When the reaction [C2H3O2]* + Ru(dmpd)2 → dmpd* + [C2H3O2]Ru(dmpd) (Ru(dmpd)2 = bis(2,4-dimethylpentadienyl)ruthenium) at a full inhibitor layer of acetic acid (bound by AcOH + NH2* → C2H3O2* + NH3; 4.3 per nm²), less one molecule per cell, on amorphous Si3N4 with 4.3×10¹⁴ cm⁻² NH2 and 4.3×10¹⁴ cm⁻² NH (1.16 nm² periodic slab model) is calculated with optB88-vdW//r2SCAN+rVV10 (remark: not checked against measurements; from a constrained structure, not a true saddle; its edge-sharing tetrahedra may be unusually reactive; one patch of a glass that a learned potential made; the slab has a lower form), the ΔE‡ relative to the separated reactants is 3.40 eV and the activation barrier relative to the adsorbed state is 4.48 eV.
We ran r2SCAN+rVV10 on the reaction P-O + NH3 → P-NH2 + H-O of one molecule with one P-O bond in Si32P4O74 model of phosphosilicate glass with one phosphorus atom per eight silicon atoms (breaking one 1.58 Å bond picked to give a low-energy product, where the target P has 4 bonds to O and the outgoing O has 1 to P and 1 to Si, meeting at 147°) (remark: barely checked against measurements; the glass is a bond-switching model; probably about 0.2 eV too low, to judge by coupled cluster on molecules; the highest of 2 saddles; the H passes by way of another atom; a higher saddle may lie on the way) and found that its energy of the transition state with respect to the separated reactants (free molecule and glass) is 1.09 eV.
When the reaction Ru(chd)(CO)3 → Ru(chd)(CO)2* + CO* (Ru(chd)(CO)3 = tricarbonyl(1,3-cyclohexadiene)ruthenium) at a full inhibitor layer of butanal (bound by butanal → C4H7O* + ½ H2; 5.6 per nm²) on bare TiN(100) (1.78 nm² cell) is calculated with optB88-vdW//r2SCAN+rVV10 (remark: not checked against measurements; a structure isn't fully relaxed; from a constrained structure, not a true saddle), the ΔE‡ relative to the separated reactants is 4.57 eV and the shift of the transition-state energy by the inhibitor, inhibited less uninhibited surface, each at its best site is 5.32 eV.
When the reaction Hf(OtBu)4 → Hf(OtBu)3* + OtBu* (Hf(OtBu)4 = tetrakis(tert-butoxo)hafnium) at a full inhibitor layer of acetic acid (bound by AcOH → C2H3O2* + ½ H2; 7.6 per nm²), less one molecule per cell, on pristine Ru(0001) (1.57 nm² periodic slab model) is calculated with r2SCAN+rVV10 (remark: not checked against measurements; from a constrained structure, not a true saddle), the ΔE‡ relative to the separated reactants is 2.64 eV, the activation barrier relative to the adsorbed state is 3.40 eV and the shift of the transition-state energy by the inhibitor, inhibited less uninhibited surface, each at its best site is 5.08 eV.
We ran r2SCAN+rVV10 on the reaction Ru(PhEt)(Et-chd) → Ru(PhEt)* + Et-chd* (Ru(PhEt)(Et-chd) = (1-ethyl-1,4-cyclohexadiene)(ethylbenzene)ruthenium) on bare W(110) (1.13 nm² cell) (remark: this method missed its lab check on barriers; from a constrained structure, not a true saddle) and found that its ΔE‡ relative to the separated reactants is -4.80 eV.
We ran optB88-vdW//r2SCAN+rVV10 on the reaction HfCl4 → HfCl3* + Cl* at a full inhibitor layer of (dimethylamino)trimethylsilane (bound by SiMe3(NMe2) → SiC3H9* + C2H6N*; 1.3 per nm²) on bare C54-phase TiSi2(001) (1.57 nm² periodic slab model) (remark: not checked against measurements; the inhibitors move aside, over an unknown barrier; the slab has a lower form; the top may be a constrained point on the way into the layer) and found that its ΔE‡ relative to the separated reactants is -0.39 eV and its shift of the transition-state energy by the inhibitor, inhibited less uninhibited surface, each at its best site is 2.82 eV.
When the reaction O-H* + Hf(NEtMe)4 → O-Hf(NEtMe)3* + HNEtMe (Hf(NEtMe)4 = tetrakis(ethylmethylamido)hafnium) at a full inhibitor layer of acetic acid (bound by AcOH + OH* → C2H3O2* + H2O; 3.4 per nm²), less one molecule per cell, on a-SiO2 with a surface OH coverage of 4.1 per nm² (1.45 nm² periodic slab model) is calculated with optB88-vdW//r2SCAN+rVV10 (remark: not checked against measurements; from a constrained structure, not a true saddle; one patch of a glass that a learned potential made; the slab has a lower form), the ΔE‡ relative to the separated reactants is -1.22 eV and the activation barrier relative to the adsorbed state is 0.00 eV.
When the reaction O-H* + HfI4 → O-HfI3* + HI at a full inhibitor layer of bis(dimethylamino)dimethylsilane (bound by SiMe2(NMe2)2 + H* → SiC4H12N* + C2H7N; 1.7 per nm²) on a-HfO2 with a surface OH coverage of 6.7 per nm² (1.19 nm² periodic slab model) is calculated with rev-vdW-DF2//r2SCAN+rVV10 (remark: not checked against measurements; an unconfirmed saddle; one patch of a glass that a learned potential made; other bonds change too), the ΔE‡ relative to the separated reactants is -0.62 eV and the shift of the transition-state energy by the inhibitor, inhibited less uninhibited surface, each at its best site is 1.11 eV.